Simulation summary

We ran r2SCAN on Li3TaSe2Te2 (space group Cmm2) (+1.5% uniaxial strain along [010]) and found that its atomic volume is 34 Å3/atom. When rhombohedral SnCuCl6 (space group R-3, #148) is calculated with SevenNet-l3i5 (machine-learned potential), the atomic volume is 23 Å3/atom. We ran r2SCAN+rVV10 on tetragonal Al6Co4RhAg (space group I4/mmm, #139) and found that its atomic volume is 12 Å3/atom. We ran rVV10 on trigonal Mo2S2SeTe (space group P3m1, #156) and found that its atomic volume is 21 Å3/atom. When tetragonal In2AgAsS2 (space group I-4m2, #119) (P = 4 GPa) is calculated with PBEsol, the atomic volume is 24 Å3/atom. When tetragonal InBSb2 (space group P-4m2, #115) (uniaxial strain ε = +1% along [100]) is calculated with r2SCAN, the atomic volume is 26 Å3/atom. We ran LDA on trigonal GeSi3 (space group P3m1, #156) (P = 2 GPa) and found that its atomic volume is 20 Å3/atom. When tetragonal AuCs3Br2 (space group I4/mmm, #139) is calculated with PBEsol+D3, the atomic volume is 43 Å3/atom. When LaZnGa3 (space group I4mm) is calculated with AM05, the atomic volume is 19 Å3/atom. We ran PET-MAD-S 1.6+D3(BJ) (machine-learned potential) on rhombohedral NaIF6 (space group R-3, #148) and found that its atomic volume is 15 Å3/atom. We ran PET-MAD-S 1.6 (machine-learned potential) on monoclinic GaInCdSe2Te2 (space group C2, #5) (P = 4 GPa) and found that its atomic volume is 28 Å3/atom. We ran PBEsol on tetragonal HgCdS2 (space group I-42d, #122) and found that its atomic volume is 25 Å3/atom.